PBEsol ΔSCF on r²SCAN+rVV10 geometries gives a C atom (in C6H17HfN2; bonded to 3 H and N; 3.2 Å above the adsorbate-free surface's top heavy atom) of the adsorbed product of the step O-Hf(NEtMe)3* + H2 → O-HfH(NEtMe)2* + HNEtMe (earlier: Hf(NEtMe)4 binds at O-H and loses NEtMe as HNEtMe) on α-cristobalite SiO2(101) with 4.9 single silanols per nm² (coverage 0.61 per nm²) (remark: not checked against measurements; the product may have lower forms) a XPS chemical shift of C 1s referenced to C bonded to 3 H and one N in TEMAHf vapor of 0.44 eV.